Calculated properties

## BeCdSi2P4 [I-4, no. 82], self-trapped electron
r2SCAN results
remark: no self-trapped carrier was found
trapping energy: 0.00 eV

## chalcopyrite copper aluminum telluride, self-trapped electron
r2SCAN+rVV10 results
remark: no self-trapped carrier was found
trapping energy: 0.00 eV